{"formula": "MgAl2GeN4", "sg": "I-42m", "xc": "DFT-HSE06", "computed band gap E_g [eV]": 4.71}
{"formula": "cubic Ag2O", "sg": "Pn-3m", "xc": "Meep, on r2SCAN with the gap of HSE06", "365 nm extinction ratio as a wire-grid polarizer [dB]": 3.0, "wire-grid polarizer transmittance at 365 nm [%]": 92}
{"formula": "Sr3GaGe3", "sg": "C2/m", "xc": "DFT-r2SCAN", "mass per unit volume [g cm⁻³]": 4.87, "energy relative to competing phases [meV/atom]": 52, "cohesion energy [eV/atom]": 3.47, "Fermi-level density of states [per eV per atom]": 0.23}
{"formula": "tantalum boride (Ta3B4)", "sg": "Immm", "xc": "DFT-r2SCAN", "bulk modulus B [GPa]": 309}
{"formula": "gallium bismuth arsenide (Ga4BiAs3)", "sg": "P-43m", "xc": "r2SCAN+rVV10", "bulk modulus B [GPa]": 64}
{"formula": "InSbS3", "sg": "Pnma", "xc": "G0W0@r2SCAN, with spin-orbit coupling where it matters, averaged at 300 K, over all directions", "mean effective mass of conduction electrons from one-shot GW [m0]": 0.43}
{"formula": "calcium rhodium silicide (CaRhSi2)", "sg": "Cmcm", "case": "(001) face", "xc": "DFT-r2SCAN", "work function [eV]": 3.98}
{"formula": "Zn2GeO4", "sg": "Pnma", "xc": "Boltzmann equation in r2SCAN", "ratio of coherence conductivity κ_c to total lattice thermal conductivity κ_L at room temperature (BTE with the r2SCAN functional) [%]": 2.15, "lattice thermal conductivity anisotropy κ_max/κ_min at room temperature (r2SCAN)": 1.49, "lattice thermal conductivity along the least conductive direction at room temperature (r2SCAN) [W/mK]": 7.93, "mean relative phonon linewidth at room temperature (r2SCAN) [%]": 1.3, "directionally averaged lattice thermal conductivity κ_L at room temperature from the r2SCAN phonon BTE [W/mK]": 10.08}
{"formula": "Ho3TlN", "sg": "Pm-3m", "xc": "DFT-r2SCAN", "shear modulus G [GPa]": 72, "elastic modulus (E) [GPa]": 173}
{"formula": "intermetallic MnGaSn", "sg": "I4/mmm", "xc": "DFT-r2SCAN", "volume [Å^3/atom]": 18.9}
{"formula": "barium nickel fluoride (BaNiF4)", "sg": "Cmc21", "xc": "r2SCAN+U", "shear modulus G [GPa]": 30, "elastic modulus (E) [GPa]": 79}
{"formula": "BiSb2Se3", "sg": "P-3m1", "xc": "r2SCAN+rVV10", "formation energy per atom [eV/atom]": -0.29}
{"formula": "ScVTe2O8", "sg": "P21/c", "xc": "a photodiode's simulation (drift-diffusion, with HSE06's gap and AMSET on r2SCAN's bands)", "PD bandwidth [GHz]": 0.27, "bandwidth × quantum efficiency [GHz]": 0.27, "saturation current density J_sat [A/cm²]": 40.8, "quantum efficiency η at λ = 193 nm [%]": 100}
{"formula": "sodium chloride (NaCl)", "case": "carriers: electrons, per-atom: 0.1", "xc": "DFT-PBEsol", "SC transition temperature (electron-doped, 0.1 e⁻/atom) [K]": 2.9, "superconducting transition temperature from anisotropic theory with 0.1 added electrons per atom [K]": 2.7, "electron-phonon coupling strength with 0.1 extra electrons per atom": 0.60, "logarithmic average phonon frequency ω_log at a doping of 0.1 electrons per atom [meV]": 11.1}
{"formula": "HfSi2O6", "sg": "C2/c", "xc": "DFT-r2SCAN", "mass per unit volume [g cm⁻³]": 4.82, "energy relative to competing phases [meV/atom]": 50, "cohesion energy [eV/atom]": 6.90}
{"formula": "wurtzite BeO", "sg": "P63mc", "experiment": "formation enthalpy = -609.6 kJ/mol, or -3.159 eV/atom (wurtzite, 298 K)", "xc": "r2SCAN+rVV10", "formation energy per atom [eV/atom]": -3.02}